First-principles data

According to DFT (r2SCAN), Sc3MgPd2 [P4/mmm] has an imaginary part of the interband dielectric function at 0.5 eV of 52, an imaginary part of the interband dielectric function at 0.75 eV of 31, an imaginary part of the interband dielectric function at 1 eV of 20, an imaginary part of the interband dielectric function at 1.25 eV of 16, an imaginary part of the interband dielectric function at 1.5 eV of 13 and an imaginary part of the interband dielectric function at 2 eV of 9.9.

According to DFT (r2SCAN), HoS [Fm-3m] has an imaginary part of the interband dielectric function at 0.5 eV of 5.0, an imaginary part of the interband dielectric function at 0.75 eV of 2.1, an imaginary part of the interband dielectric function at 1 eV of 1.4, an imaginary part of the interband dielectric function at 1.25 eV of 1.4, an imaginary part of the interband dielectric function at 1.5 eV of 1.2 and an imaginary part of the interband dielectric function at 2 eV of 1.1.